Q: What does r2SCAN on r2SCAN+rVV10 geometries give for a surface Hf atom (bonded to 4 O, and to S of the adsorbate; 0.8 Å below the adsorbate-free surface's top heavy atom) beside reacted H2S (split into SH (on Hf) and H (on O)) on clean monoclinic HfO$_{2}$(001) surface (coverage = 0.95/nm2) (remark: the surface is metastable, as it has a lower form; other products may be lower)?
A: The Q$_{Bader}$ of Hf (ground state) is 2.47 e and the QTAIM charge of Hf in the presence of the core hole, including the hole's charge is 2.56 e.